With r²SCAN, we obtain for an O atom (bonded to 1 Ga and 2 Zn at 1.83 to 1.95 Å) in amorphous Ga-Zn oxide (Ga:Zn = 1:2) (defect-free, quenched sample 3) (remark: such values missed their lab check; a learned potential made the glass; the sign means little, as η is near 1) a ¹⁷O QCC (C_Q) of 4.39 MHz and an EFG asymmetry parameter η of 0.97. With r²SCAN, we obtain for an O atom (bonded to 1 In and 3 Zn; 3.73 Å from the defect) at an O vacancy (charge +2; the missing O was bonded to 2 In and 2 Zn; nearest metals In at 2.2 Å, Zn at 2.2 Å, In at 2.4 Å, Zn at 2.5 Å and Zn at 3.2 Å) in non-crystalline In-Zn oxide of metal composition In:Zn = 1:5 (remark: such values missed their lab check; a learned potential made the glass; the structure isn't a minimum in HSE06) a ¹⁷O QCC (C_Q) of 1.88 MHz and an EFG asymmetry parameter η of 0.37.